Computed values

When Ce2CuKS5 [I4/mcm] is calculated with DFT (r2SCAN), the E_above_hull is 69 meV/atom, the crystal binding energy relative to isolated atoms is 4.74 eV per atom and the calculated density is 4.49 g/cm^3. When CuGaNiTi [F-43m] is calculated with DFT (r2SCAN), the ratio of absorption cross-section to particle volume for a small sphere suspended in water at wavelengths of 400 to 700 nm is 11 μm²/μm³ and the ratio of absorption cross-section to particle volume for a small sphere suspended in water at wavelengths of 700 to 1350 nm is 5.7 μm²/μm³. When CaBe2Ge2-type Co2P2U is calculated with DFT (r2SCAN) (remark: metallic, and in good metals electrons carry most of the heat), the Pugh's ratio B/G is 1.88, the longitudinal speed of sound is 5.54 km/s, the shear sound velocity is 3.09 km/s, the Debye velocity is 3.44 km/s, the T_D is 426 K and the minimum lattice thermal conductivity is 1.1 W/(m·K). When BaZnAl3 [I4mm] is calculated with DFT (r2SCAN), the Drude plasma energy ħΩ_p is 4.50 eV, the root-mean-square Fermi velocity is 7.21 ×10⁵ m/s, the ρ_0λ product is 18.7 ×10⁻¹⁶ Ω m², the minimum unscreened plasma frequency is 3.47 eV, the largest principal value of ω_p is 4.94 eV and the ρλ along the most favorable axis is 16.5 ×10⁻¹⁶ Ω m². When Co16Si7Ta6 [Fm-3m] is calculated with DFT (r2SCAN), the N_5d(E_F) of Ta in states/(eV·Ta atom) is 0.70, the N_3d(E_F) of Co in states/(eV·Co atom) is 0.79 and the N_3p(E_F) of Si in states/(eV·Si atom) is 0.21. We ran DFT (r2SCAN) on K3Cr(O2)4 (potassium peroxochromate) [I-42m] and found that its modulus of elasticity in shear is 20.5 GPa, its Young's modulus E is 52.7 GPa, its negative ratio of transverse to axial strain is 0.28, its calculated density is 2.92 g/cm^3, its K is 39.5 GPa and its universal anisotropic index is 0.52. When it is measured, the density is 2.89 g/cm³ (tetragonal). When AuBa6Sr2 [Fm-3m] is calculated with DFT (r2SCAN) (remark: metallic, and in good metals electrons carry most of the heat), the Pugh's ratio B/G is 2.06, the longitudinal speed of sound is 2.11 km/s, the shear sound velocity is 1.14 km/s, the Debye velocity is 1.28 km/s, the T_D is 97 K and the minimum lattice thermal conductivity is 0.16 W/(m·K). We ran r2SCAN+rVV10 on Bi5Nb3O15 [Pnc2] and found that its theoretical direct band gap with SOC is 1.81 eV.